Simulation summary

crystal; symmetry; functional; result
YCu3O4; Pm-3n, cubic; r²SCAN+U; "interband contribution to ε_2 at 3 eV 3.0; interband contribution to ε_2 at 5 eV 4.6"
Sr2YPt4Zn3; P-4m2, tetragonal; DFT-r2SCAN; "interband contribution to ε_2 at 3 eV 9.2; interband contribution to ε_2 at 5 eV 5.9"
BaYCu10; Pmmm, orthorhombic; DFT-r2SCAN; "interband contribution to ε_2 at 3 eV 8.2; interband contribution to ε_2 at 5 eV 6.1"
Ta2NiRu; I4/mmm; DFT-r2SCAN; "interband contribution to ε_2 at 0.5 eV 66; interband contribution to ε_2 at 0.75 eV 55; interband contribution to ε_2 at 1 eV 49; interband contribution to ε_2 at 1.25 eV 35; interband contribution to ε_2 at 1.5 eV 31; interband contribution to ε_2 at 2 eV 30"
Pd2Pt5Ga; Pbam, orthorhombic; DFT-r2SCAN; "interband contribution to ε_2 at 0.5 eV 153; interband contribution to ε_2 at 0.75 eV 103; interband contribution to ε_2 at 1 eV 66; interband contribution to ε_2 at 1.25 eV 48; interband contribution to ε_2 at 1.5 eV 36; interband contribution to ε_2 at 2 eV 23"
Y2Cu7In3; P2/m; DFT-r2SCAN; "interband contribution to ε_2 at 0.5 eV 95; interband contribution to ε_2 at 0.75 eV 57; interband contribution to ε_2 at 1 eV 25; interband contribution to ε_2 at 1.25 eV 18; interband contribution to ε_2 at 1.5 eV 12; interband contribution to ε_2 at 2 eV 8.8"
ZrGeAs; Pnma, orthorhombic; DFT-r2SCAN; "interband contribution to ε_2 at 3 eV 23; interband contribution to ε_2 at 5 eV 16"
Sr5Mg4Al; P4/mmm, tetragonal; DFT-r2SCAN; "interband contribution to ε_2 at 3 eV 5.1; interband contribution to ε_2 at 5 eV 1.9"
Y4Se7; P-42m; DFT-r2SCAN; "interband contribution to ε_2 at 3 eV 2.2; interband contribution to ε_2 at 5 eV 11"
lead diselenide; I4/mcm, tetragonal; r²SCAN+rVV10; "interband contribution to ε_2 at 3 eV 14; interband contribution to ε_2 at 5 eV 10"
HfAu2Zn; Fm-3m, cubic; DFT-r2SCAN; "interband contribution to ε_2 at 0.5 eV 25; interband contribution to ε_2 at 0.75 eV 31; interband contribution to ε_2 at 1 eV 29; interband contribution to ε_2 at 1.25 eV 24; interband contribution to ε_2 at 1.5 eV 20; interband contribution to ε_2 at 2 eV 10"
B20 CoSi; P213; DFT-r2SCAN; "interband contribution to ε_2 at 0.5 eV 28; interband contribution to ε_2 at 0.75 eV 53; interband contribution to ε_2 at 1 eV 29; interband contribution to ε_2 at 1.25 eV 12; interband contribution to ε_2 at 1.5 eV 12; interband contribution to ε_2 at 2 eV 13"
Co2ZnGa; I4/mmm, tetragonal; DFT-r2SCAN; "interband contribution to ε_2 at 3 eV 11; interband contribution to ε_2 at 5 eV 13"
Pd15AlSn4; P4/mmm, tetragonal; DFT-r2SCAN; "interband contribution to ε_2 at 0.5 eV 43; interband contribution to ε_2 at 0.75 eV 37; interband contribution to ε_2 at 1 eV 37; interband contribution to ε_2 at 1.25 eV 51; interband contribution to ε_2 at 1.5 eV 48; interband contribution to ε_2 at 2 eV 33"
Ru5AlSi4; P4/mmm, tetragonal; DFT-r2SCAN; "interband contribution to ε_2 at 3 eV 14; interband contribution to ε_2 at 5 eV 7.5"
Ca3LaZn8; P3m1, trigonal; DFT-r2SCAN; "interband contribution to ε_2 at 3 eV 7.0; interband contribution to ε_2 at 5 eV 6.0"
CsVSe3; C2221, orthorhombic; r²SCAN+rVV10; "interband contribution to ε_2 at 0.5 eV 4.4; interband contribution to ε_2 at 0.75 eV 1.9; interband contribution to ε_2 at 1 eV 3.3; interband contribution to ε_2 at 1.25 eV 4.3; interband contribution to ε_2 at 1.5 eV 11; interband contribution to ε_2 at 2 eV 8.2"
Pd2PtZn; P4/mmm, tetragonal; DFT-r2SCAN; "interband contribution to ε_2 at 0.5 eV 66; interband contribution to ε_2 at 0.75 eV 58; interband contribution to ε_2 at 1 eV 39; interband contribution to ε_2 at 1.25 eV 25; interband contribution to ε_2 at 1.5 eV 21; interband contribution to ε_2 at 2 eV 20"
SrCdBi2; I4/mmm; r²SCAN+rVV10; "interband contribution to ε_2 at 0.5 eV 8.7; interband contribution to ε_2 at 0.75 eV 8.7; interband contribution to ε_2 at 1 eV 5.7; interband contribution to ε_2 at 1.25 eV 5.2; interband contribution to ε_2 at 1.5 eV 6.0; interband contribution to ε_2 at 2 eV 13"
Sr2AgGaN; P21/m, monoclinic; DFT-r2SCAN; "interband contribution to ε_2 at 3 eV 6.2; interband contribution to ε_2 at 5 eV 4.3"
Mg4Rh2GaAl; P-6m2, hexagonal; DFT-r2SCAN; "interband contribution to ε_2 at 0.5 eV 39; interband contribution to ε_2 at 0.75 eV 22; interband contribution to ε_2 at 1 eV 19; interband contribution to ε_2 at 1.25 eV 15; interband contribution to ε_2 at 1.5 eV 11; interband contribution to ε_2 at 2 eV 12"
Y3Ni2; R-3, rhombohedral; DFT-r2SCAN; "interband contribution to ε_2 at 0.5 eV 78; interband contribution to ε_2 at 0.75 eV 50; interband contribution to ε_2 at 1 eV 40; interband contribution to ε_2 at 1.25 eV 29; interband contribution to ε_2 at 1.5 eV 27; interband contribution to ε_2 at 2 eV 20"
MgZrIn2; Cmmm, orthorhombic; DFT-r2SCAN; "interband contribution to ε_2 at 3 eV 16; interband contribution to ε_2 at 5 eV 8.4"
Mg3RhPt2; P-3m1, trigonal; DFT-r2SCAN; "interband contribution to ε_2 at 0.5 eV 26; interband contribution to ε_2 at 0.75 eV 35; interband contribution to ε_2 at 1 eV 42; interband contribution to ε_2 at 1.25 eV 36; interband contribution to ε_2 at 1.5 eV 28; interband contribution to ε_2 at 2 eV 18"
La2MgPt3Si4; P-4m2; DFT-r2SCAN; "interband contribution to ε_2 at 3 eV 11; interband contribution to ε_2 at 5 eV 8.2"
UNi2Ru; P4/mmm, tetragonal; DFT-r2SCAN; "interband contribution to ε_2 at 0.5 eV 37; interband contribution to ε_2 at 0.75 eV 35; interband contribution to ε_2 at 1 eV 37; interband contribution to ε_2 at 1.25 eV 39; interband contribution to ε_2 at 1.5 eV 31; interband contribution to ε_2 at 2 eV 27"
MoMnInC; P-3m1, trigonal; DFT-r2SCAN; "interband contribution to ε_2 at 0.5 eV 26; interband contribution to ε_2 at 0.75 eV 19; interband contribution to ε_2 at 1 eV 24; interband contribution to ε_2 at 1.25 eV 24; interband contribution to ε_2 at 1.5 eV 31; interband contribution to ε_2 at 2 eV 23"
Ca2YAu3; Cmmm, orthorhombic; DFT-r2SCAN; "interband contribution to ε_2 at 0.5 eV 75; interband contribution to ε_2 at 0.75 eV 36; interband contribution to ε_2 at 1 eV 15; interband contribution to ε_2 at 1.25 eV 8.1; interband contribution to ε_2 at 1.5 eV 5.9; interband contribution to ε_2 at 2 eV 3.6"
Mg2Rh4GaSn; P4/mmm, tetragonal; DFT-r2SCAN; "interband contribution to ε_2 at 3 eV 11; interband contribution to ε_2 at 5 eV 10"
Ti2ZnN; Cmcm, orthorhombic; DFT-r2SCAN; "interband contribution to ε_2 at 0.5 eV 49; interband contribution to ε_2 at 0.75 eV 41; interband contribution to ε_2 at 1 eV 32; interband contribution to ε_2 at 1.25 eV 27; interband contribution to ε_2 at 1.5 eV 26; interband contribution to ε_2 at 2 eV 20"
Ca2MgPt4Si3; P-4m2, tetragonal; DFT-r2SCAN; "interband contribution to ε_2 at 0.5 eV 70; interband contribution to ε_2 at 0.75 eV 59; interband contribution to ε_2 at 1 eV 36; interband contribution to ε_2 at 1.25 eV 24; interband contribution to ε_2 at 1.5 eV 19; interband contribution to ε_2 at 2 eV 11"
Mn3AuN; Pm-3m; DFT-r2SCAN; "interband contribution to ε_2 at 0.5 eV 20; interband contribution to ε_2 at 0.75 eV 15; interband contribution to ε_2 at 1 eV 13; interband contribution to ε_2 at 1.25 eV 13; interband contribution to ε_2 at 1.5 eV 14; interband contribution to ε_2 at 2 eV 20"